Simulation summary

Crystal	Space group	Case	Method	Remark	Result
Tl23Hg(P2O7)6	P1	-	r²SCAN	-	density 7.41 g/cm³; energy above competing phases 20 meV/atom; cohesive energy 4.44 eV/atom
Ca7BeMn8Te8O48	P1	-	r²SCAN+U	-	volume 12 Å³/atom
Ba3Ta2O7	I4/mmm	-	r²SCAN	-	net magnetic moment 0.0 μB/atom
Ba3SiTeSe4	I4/mcm	-	r²SCAN	-	formation energy -1.8 eV/atom
Co2AlB2	C2/m	-	r²SCAN	-	formation energy -0.3 eV/atom
Ta6CN2	P-31m	(10-11) surface plane	GGA-PBEsol	-	surface energy 3.2 J/m2
MgNiAl6V8O32	R3	-	r²SCAN+rVV10	-	volume 12 Å³/atom
Ta2SiTe4	P21/c	-	QSGW with the vertex	-	band gap by QSGW with the vertex 0.19 eV; least direct gap by QSGW with the vertex 0.62 eV
Pd2AsP2Se	P2_12_12	-	r²SCAN	-	formation energy -0.3 eV/atom
LaAlGeTe	P-3m1	-	r²SCAN+rVV10	-	shear modulus 17 GPa; Young's modulus 44 GPa
KTiW3Si8N16	P6_3/mmc	-	r²SCAN	-	volume 12 Å³/atom
CrSn6Ge6Te13	P1	(011) surface	r²SCAN	-	surface energy 0.2 J/m2
Sc2SnO5	Pnnm	-	r²SCAN	-	density 3.85 g/cm³; energy above competing phases 170 meV/atom; cohesive energy 6.13 eV/atom
Co5Rh6Ge	P-3m1	(10-11) surface	r²SCAN	-	surface energy 2.0 J/m2
CsPaO3	Pm-3m	-	r²SCAN	-	shear modulus 73 GPa; Young's modulus 187 GPa
Nb2VAl	Fm-3m	(210) surface	r²SCAN+rVV10	-	surface energy 2.4 J/m2
LaDyAl2O6	Pmn2_1	-	r²SCAN	4f moments left out	net magnetic moment 0.0 μB/atom
BaAc3Cu2N4	Amm2	compare: mixture	RPBE against the same mixture relaxed again	-	energy in RPBE above the mixture of its competing phases 57 meV per atom
ordered Sn0.1Si0.9	Cc	(13-1) surface plane	r²SCAN	may be polar	surface energy 1.4 J/m2
ThPd5Cd2	Pbam	(010) surface	RPBE	-	surface energy 0.9 J/m2
AgRu2S2Cl	I4/mmm	-	r²SCAN	-	calculated band gap 0.0 eV
La2PtAuBi2	P-3m1	-	r²SCAN+D4	-	net magnetic moment 0.0 μB/atom
Sr4Sc13Hf6In5C8O4	I4/mmm	-	r²SCAN	-	bulk modulus 84 GPa
Th4Ge3	I-43d	-	r²SCAN	-	bulk modulus 85 GPa
rhombohedral BaBiO3	-	-	r²SCAN	-	formation energy -2.0 eV/atom
Ca4MgNi	F-43m	(111) surface plane, another cut, no spin	r²SCAN	-	surface energy 0.6 J/m2
Bi2Se2S	Pnma	-	vdW-DF-cx	-	formation energy -0.4 eV/atom
Bi3O3(AsO4)	R3m	-	r²SCAN	-	volume 16 Å³/atom
NbInAl2	I4/mmm	-	GGA-PBEsol	-	net magnetic moment 0.0 μB/atom
Ag2CdGeTe4	I-42m	-	r²SCAN+rVV10	-	shear modulus 13 GPa; Young's modulus 37 GPa
Mn2FeGaAl2	Amm2	-	r²SCAN	-	net magnetic moment 0.0 μB/atom
Be4Se3S	P63mc	-	HSE	-	calculated least direct gap 4.30 eV; calculated band gap with spin-orbit coupling 4.04 eV; density 3.87 g/cm³; energy above competing phases 15 meV/atom